First-principles data

Crystal	Case	Theory	Remark	Result
BH2 adsorbed on Rh(111) precovered with 1.3 acac per nm²	1.57 nm² cell, acac: acetylacetonate	RPBE//rev-vdW-DF2	the same calculation in rev-vdW-DF2 missed its lab check on clean surfaces; a bond is so stretched that an adsorbate may be little more than its pieces	formation energy (against BH3(g) and H2(g)) -1.79 eV
gas-phase reaction e + TiCl2(NH2)2 → TiCl(NH2)2 + Cl⁺ + 2e	-	PBE0-D3(BJ)//ωB97X-D3(BJ)	not checked against measurements	thermochemical threshold energy at 0 K 17.17 eV
amorphous Si3N4 with 4.3 NH2 and 4.3 NH per nm²	reaction N-H* + HfCp(OMe)3 → N-Hf(C5H5)(OMe)2* + MeOH (HfCp(OMe)3 = (cyclopentadienyl)trimethoxohafnium) at a full inhibitor layer of acetic acid (bound by AcOH + NH2* → C2H3O2* + NH3; 4.3 per nm²), 1.16 nm² cell, gas at 10 Pa	transition-state theory on r2SCAN+rVV10	not checked against measurements; its edge-sharing tetrahedra may be unusually reactive; one patch of a glass that a learned potential made; the slab has a lower form; with estimated vibrations	log10 of the net rate per site in s⁻¹, ignoring competing reactions (150 °C) -14.0; log10 of the net rate per site in s⁻¹, ignoring competing reactions (250 °C) -12.7; log10 of the net rate per site in s⁻¹, ignoring competing reactions (350 °C) -11.7
clean Co(0001) surface	C atom (bonded to 2 O and C) of intact adsorbed acetic acid, coverage 1.19 per nm²	r2SCAN ΔSCF on r2SCAN+rVV10 geometries	not checked against measurements	core-level C 1s binding-energy shift (relative to C bonded to 2 O and C in gaseous AcOH, after adding the adsorbate-free surface's work function) -2.79 eV; initial-state part of the C 1s shift (relative to C bonded to 2 O and C in gaseous AcOH, after adding the adsorbate-free surface's work function) 2.28 eV; final-state (screening) part of the C 1s shift (relative to C bonded to 2 O and C in gaseous AcOH, after adding the adsorbate-free surface's work function) -5.07 eV